r²SCAN+D3(BJ) gives V(Se)× (site 6 of 6) in BiSb₅Se₆Te₃ in P1 (pure-element reservoirs, 30-atom supercell) a formation enthalpy of 1.64 eV.
DFT (PBEsol) gives a neutral Al vacancy (10-fold site) in SrNi2Al9 in P6/mmm (24-atom cell, from the pure elements) a formation enthalpy of 1.11 eV.
DFT (PBEsol) gives Nb(Au)× in intermetallic Ta₃Nb₂Au in P4/mmm (pure-element reservoirs, 24-atom supercell) a formation enthalpy of 0.02 eV.
r²SCAN+rVV10 gives Ptᵢ× in SnPt₄Se₁₀ (tin platinum selenide) in P-3m1 (pure-element reservoirs, 45-atom supercell) (remark: doubtful: it includes the strain energy of another functional's geometry) a formation enthalpy of 1.39 eV.
r2SCAN meta-GGA gives V(La)× in intermetallic LaAu₆ in C2/c (Au-rich case, periodic cell with 28 atoms) a formation enthalpy of 0.87 eV.
DFT-LDA gives V(Co)× in NiCo₂Te₄ (nickel cobalt telluride) in I4₁/amd (pure-element reservoirs, 28-atom supercell) (remark: doubtful: it includes the strain energy of another functional's geometry) a formation enthalpy of 1.53 eV.
DFT-LDA gives As(Pt)× in PtSbAs in P2₁3 (pure-element reservoirs, 48-atom supercell) (remark: doubtful: it includes the strain energy of another functional's geometry) a formation enthalpy of 2.25 eV.
r2SCAN meta-GGA predicts that a neutral Pd vacancy in Pt5Pd3 in R-3m (32-atom cell, Pd-rich) has a formation enthalpy of 0.81 eV.
r2SCAN meta-GGA predicts that Ir(Ti)× (next to 5 Ir and 7 Ti) in intermetallic Ti₄Ir₃ in P6₃/m (Ti-rich case, periodic cell with 28 atoms) has a formation enthalpy of 1.61 eV.
DFT (PBEsol) gives Pd(Y)× in intermetallic YPdSn in P31m (pure-element reservoirs, 27-atom supercell) a formation enthalpy of 2.56 eV.
AM05 predicts that V(P)× (site 3 of 6) in Ga₂AlP₃ (gallium aluminum phosphide) in Cm (pure-element reservoirs, 36-atom supercell) (remark: doubtful: it includes the strain energy of another functional's geometry) has a formation enthalpy of 3.58 eV.
r2SCAN meta-GGA predicts that V(C)× (site 3 of 7) in Hf₃Nb₃TiC₇ (hafnium niobium titanium carbide) in Cm (pure-element reservoirs, 42-atom supercell) has a formation enthalpy of 0.42 eV.